We ran rVV10 on a sheet of Mo2 S6 W1 (Cm) (number of layers: 4) and found that its computed minimum direct band gap is 0.820 eV.
We ran HSE06@PBE on Pb2CdS3 (Immm) and found that its computed minimum direct band gap is 1.724 eV.